Computed values

Formula  Symmetry  Functional  N(EF) [per eV per atom]
P3 Sc1 Y2  I4/mmm  r2SCAN  0.084